Simulation summary

Within HISS, an N vacancy near the interface of amorphous Al2O3 on amorphous Si3N4 (3.1 Å into the amorphous Si3N4 from interface 2, at a site bonded to 3 Si) (remark: one site in one model; a metastable level in HSE06; the glass itself may hold the carrier; the carrier is trapped on other atoms nearby; not converged with the cell's size; the same calculation in HSE06 missed its lab check) is found to have an Et − Ev (+2/+1), a-Si₃N₄ of 0.30 eV.

O interstitial near the SiO₂/Si₃N₄ interface (3.0 Å into the amorphous SiO2 from interface 1, bonded to 2 Si at charge 0, bonded to 2 Si at charge -2) was studied in TASK (remark: one site in one model; the defect moves or rebonds away from this site; not converged with the cell's size; the same calculation in HSE06 missed its lab check), where its Et − Ev (0/-2), a-Si₃N₄ equals 1.01 eV.